Within strained cells' levels (r2SCAN, without spin-orbit coupling), Hg$_{3}$ZnS$_{4}$ in Pmn2$_{1}$, #31 is found to have a holes' deformation potential of 2.9 eV. Within strained cells' levels (r2SCAN, without spin-orbit coupling), NiAs-type MgTe in P6$_{3}$/mmc, #194 is found to have a holes' deformation potential of 3.5 eV. ZrCoBi in F-43m was studied in strained cells' levels (r2SCAN, without spin-orbit coupling), where its holes' deformation potential equals 1.4 eV. Ba$_{2}$AuP in I4$_{1}$/amd, #141 was studied in strained cells' levels (r2SCAN, without spin-orbit coupling), where its holes' deformation potential equals 1.5 eV. Within strained cells' levels (r2SCAN, without spin-orbit coupling), PbSnGeTe$_{3}$ in Cm, #8 (temperature: 600, bands: hse06, carriers: holes, doping: 19) is found to have a holes' deformation potential of 3.0 eV. half-Heusler TiCoAs (temperature: 300, bands: hse06, carriers: holes, doping: 19) was studied in strained cells' levels (r2SCAN, without spin-orbit coupling), where its holes' deformation potential equals 1.4 eV. CuTeSeI in P2$_{1}$/c, #14 (temperature: 600, bands: hse06, carriers: holes, doping: 19) was studied in strained cells' levels (r2SCAN, without spin-orbit coupling), where its holes' deformation potential equals 1.2 eV. Within strained cells' levels (r2SCAN, without spin-orbit coupling), GeAsP in Pbam (temperature: 900, bands: hse06, carriers: holes, doping: 19) is found to have a holes' deformation potential of 3.0 eV. Within strained cells' levels (r2SCAN, without spin-orbit coupling), Se8S in C2 (temperature: 600, bands: hse06, carriers: holes, doping: 19) is found to have a holes' deformation potential of 1.6 eV. Within strained cells' levels (r2SCAN, without spin-orbit coupling), Se$_{2}$S in C2, #5 (temperature: 600, bands: hse06, carriers: holes, doping: 19) is found to have a holes' deformation potential of 1.9 eV. SrGe$_{2}$As$_{2}$ in P4$_{2}$mc, #105 (temperature: 300, bands: hse06, carriers: holes, doping: 19) was studied in strained cells' levels (r2SCAN, without spin-orbit coupling), where its holes' deformation potential equals 0.6 eV. Within strained cells' levels (r2SCAN, without spin-orbit coupling), orthorhombic BeSiN$_{2}$ (temperature: 300, bands: hse06, carriers: holes, doping: 19) is found to have a holes' deformation potential of 3.0 eV. In$_{4}$S$_{3}$ in Pnnm, #58 (temperature: 600, bands: hse06, carriers: holes, doping: 19) was studied in strained cells' levels (r2SCAN, without spin-orbit coupling), where its holes' deformation potential equals 2.2 eV. Cs4NbInP4 in P21212 (temperature: 900, bands: hse06, carriers: holes, doping: 19) was studied in strained cells' levels (r2SCAN, without spin-orbit coupling), where its holes' deformation potential equals 1.4 eV. Cu$_{2}$ZnSiTe$_{4}$ in I$\bar{4}$, #82 (temperature: 600, bands: hse06, carriers: holes, doping: 19) was studied in strained cells' levels (r2SCAN, without spin-orbit coupling), where its holes' deformation potential equals 2.0 eV. AgCuHgSiTe$_{4}$ in I$\bar{4}$, #82 (temperature: 600, bands: hse06, carriers: holes, doping: 19) was studied in strained cells' levels (r2SCAN, without spin-orbit coupling), where its holes' deformation potential equals 2.6 eV. GaGe2SbTe6 in P-31c was studied in strained cells' levels (r2SCAN, without spin-orbit coupling), where its holes' deformation potential equals 1.6 eV. OsW$_{2}$Te$_{4}$ in P$\bar{1}$, #2 (temperature: 600, bands: hse06, carriers: holes, doping: 19) was studied in strained cells' levels (r2SCAN, without spin-orbit coupling), where its holes' deformation potential equals 1.7 eV. HgZnTe2 in R3m (temperature: 600, bands: hse06, carriers: holes, doping: 19) was studied in strained cells' levels (r2SCAN, without spin-orbit coupling), where its holes' deformation potential equals 2.9 eV. Cu$_{2}$CdP$_{8}$ in P1, #1 was studied in strained cells' levels (r2SCAN, without spin-orbit coupling), where its holes' deformation potential equals 1.1 eV. Within strained cells' levels (r2SCAN, without spin-orbit coupling), half-Heusler TaCoSn (temperature: 300, bands: hse06, carriers: holes, doping: 19) is found to have a holes' deformation potential of 1.4 eV. Within strained cells' levels (r2SCAN, without spin-orbit coupling), BiSiTe$_{3}$ in R$\bar{3}$, #148 (temperature: 900, bands: hse06, carriers: holes, doping: 19) is found to have a holes' deformation potential of 3.1 eV. CdZnAsP in P2$_{1}$2$_{1}$2$_{1}$, #19 (temperature: 600, bands: hse06, carriers: holes, doping: 19) was studied in strained cells' levels (r2SCAN, without spin-orbit coupling), where its holes' deformation potential equals 1.7 eV. IrZnIn$_{2}$ in P4$_{2}$/mnm, #136 (temperature: 600, bands: hse06, carriers: holes, doping: 19) was studied in strained cells' levels (r2SCAN, without spin-orbit coupling), where its holes' deformation potential equals 1.8 eV.